DFT results

* BaAu2SnS4 [I222], (010) surface, 11.5 Å film: HISS (remark: doubtful: it includes the strain energy of another functional's geometry) surface energy γ 0.1 J m⁻²
* hexagonal BaSn3 (0001) [P63/mmc, no. 194], 8.1 Å film: GGA-PBEsol surface energy γ 0.6 J m⁻²